DFT results

Pb6Se5Te (space group P-3m1) was studied in HSE03, where its calculated smallest direct gap equals 0.745 eV.
Within BLYP, Mg4SSe2Te (space group C2, #5) is found to have an onset of strong absorption (10 per μm) of 3.688 eV, a reflectance at 589 nm of 17.57 %, a refractive index at 589 nm of 2.444, an extinction coefficient at 589 nm of 0.000, a refractive index at 193 nm of 1.941 and an extinction coefficient at 193 nm of 1.776.
In2ZnCuY (space group I4mm, #107) was studied in WC (remark: doubtful: it includes the strain energy of another functional's geometry), where its formation energy equals -0.32 eV/atom.
Within r²SCAN, AlSiO3 (space group P-31m, #162) (+2% uniaxial deformation along [1-100], cell otherwise fixed) is found to have a calculated band gap of 5.82 eV.
Within rev-vdW-DF2, MoNb2TaS8 (space group P-6m2, #187) (under uniaxial strain of +1.5% in the [1-100] direction) is found to have a volume of 19.2 Å³/atom.
Within evGW0@r2SCAN, CO2 (space group P6222) is found to have a calculated band gap of 10.03 eV.
Within rev-vdW-DF2, CdZnMg2O4 (space group P-1, #2) (remark: doubtful: it includes the strain energy of another functional's geometry) is found to have an energy relative to the C2/m order of 3.981 meV/atom.
Within GGA-PBEsol, WNiSb2 (space group P63/mmc, #194) is found to have a volume of 18.4 Å³/atom.
Within r²SCAN, AuLa3N3 (space group P4/mmm, #123) (under uniaxial strain of +0.75% in the [100] direction) is found to have a volume of 18.5 Å³/atom.
SnSiC3 (space group R3m, #160) was studied in rev-vdW-DF2, where its density of states within about 0.2 eV of the Fermi level equals 0.134 states/eV per atom.
Within MACE-MPA-0 (machine-learned potential), Pb4HgSe5 (space group R-3m, #166) is found to have a formation energy of -0.46 eV/atom.
Within GGA-PBEsol, Ir4Fe3Si (space group I4/mmm, #139) is found to have a formation energy of -0.19 eV/atom.
Within PET-OMat-S (machine-learned potential), ScYLa2O6 (space group P-6m2, #187) (under uniaxial strain of -3% in the [0001] direction) is found to have a volume of 19.5 Å³/atom.
Ni2GeO4 (space group Fd-3m, #227) (under uniaxial strain of -3% in the [110] direction) was studied in HSE, where its calculated band gap equals 3.88 eV.
PdHf3Si3 (space group C2/m, #12) was studied in MACE-MPA-0 (machine-learned potential), where its lowest optical phonon at the zone centre (negative if imaginary) equals 65.34 cm⁻¹.
MgS (space group R3m, #160) was studied in r2SCAN+rVV10, where its hole mass (harmonic mean over directions) equals 0.777 m_e.